Computed values

Crystal; Case; Functional; Remark; Result
SiH3F* → SiH2F* + H* on Ni/Si-terminated NiSi(111); -; rev-vdW-DF2; "this method missed its lab check; no saddle was found on the path"; "peak energy of the proposed reaction pathway with respect to the adsorbed reactant 0.14 eV; barrier along the proposed path, relative to the gas-phase reactant -0.17 eV"
non-crystalline In–Ga–Zn oxide with [In]:[Ga]:[Zn] = 1:1:2; "O atom (bonded to 3 In and 1 Ga; 3.81 Å from the defect) at interstitial H (charge -1; as H on metal; nearest metals Zn at 1.7 Å, In at 1.9 Å, Zn at 2.7 Å, Ga at 2.9 Å and Zn at 3.4 Å)"; HSE06 on r2SCAN geometries; "such values missed their lab check; a learned potential made the glass; usually not the lowest form at this charge; includes a lasting rearrangement of the glass; the sign means little, as η is near 1"; ¹⁷O quadrupole coupling C_Q (eQV_zz/h) 1.61 MHz